Calculated properties

According to r2SCAN, a Σ17(334) GB in Mo with S replacing the Mo atom at the spacious site and C replacing the one at the compact site has an E_seg per defect of -1.56 eV, a grain-boundary energy γ_GB of 0.308 J/m^2, a volume expansion per unit boundary area of 0.969 Å and an area-specific resistance of 1.171 fΩ m².
According to a tunnelling model on HSE06 + spin-orbit coupling, P for Si in the film (site 11, with 8 Ti and 1 Si as neighbours) at a contact of amorphous Ti0.50Si0.50 on Si, sample 14 has a log₁₀ of the contact resistance-area product in Ω·cm² of -9.13.
At the HSE06 level, the palladium atom moving along the S–Si⁴⁺–S linkage, with sulfur in place of both oxygen atoms, in model A of amorphous SiO2 (around site 30, Si–O–Si bond angles of 127° and 132°) shows a final-state energy relative to the initial state of the hop of -0.0283 eV and a migration energy of 0.334 eV.
At the kinetic Monte Carlo on r2SCAN (VASP) level, oxygen on a monolayer of Rh on Ir(111), after 10 L of O2 at 450 K shows an O* coverage of 0.22 ML.
According to r2SCAN (VASP, relaxed), a-Ti0.33Si0.67/Si (contact sample 3, dopant: B_Si, plane 3, site 2, NN: 4 Si) has a segregation energy with respect to a bulk site of -0.274 eV, a Φ_Bn shift of 0.701 eV and a V_doped − V_undoped of -10.1 Å³.
At the HSE06 + spin-orbit coupling level, Sb for Si in plane 2 (site 1, with 4 Si as neighbours) at a contact of amorphous Y0.33Si0.67 on Si, sample 2 shows a segregation energy with respect to a bulk site of -0.743 eV and a Φ_Bn shift of -0.454 eV.
According to r2SCAN (VASP, relaxed), Si-site Se at the junction of amorphous Ti0.50Si0.50 with Si (sample no. 23, layer 2, site no. 4, local environment: 2 Ti, 3 Si) has a segregation energy with respect to a bulk site of -1.85 eV, a Φ_Bn shift of -0.269 eV and a V_doped − V_undoped of 8.26 Å³.
At the r2SCAN level, a (20-21) grain boundary in Ru with S in hole 1 and O in hole 2 shows an E_seg per defect of -1.93 eV, a grain-boundary energy γ_GB of -1.57 J/m^2, a volume expansion per unit boundary area of 0.979 Å and an area-specific resistance of 0.9602 fΩ m².